Computed values

| compound | case | method | remark | result |
|---|---|---|---|---|
| hydroxylated α-cristobalite SiO2(101) surface with a single-silanol density of 4.9 OH/nm² | etch step (*CH2)(*O)2SiF + H(g) → (*O)2SiHF + *CH2• (H• breaking the Si-C back bond, from the Si side; CH2 in place of one of the site's O neighbours), 1.63 nm² cell | ωB97M-V//r2SCAN+rVV10 | not checked against measurements | adsorption energy before reaction (negative if bound) 0.04 eV; reaction energy from the separated reactants to the product 0.46 eV |
| Si(100)-(2×1), with one H on each dimer atom | etch step (*Si)2(*SiH)CF + HF(g) → (*Si)(*SiH)CHF + *SiF (HF breaking the C-Si back bond; C in place of the reacting Si atom), 1.18 nm² cell | HSE06-D3(BJ)//r2SCAN+rVV10 | not checked against measurements | reactant adsorption energy (negative if bound) -0.33 eV; reaction energy from separated reactants to product -0.80 eV |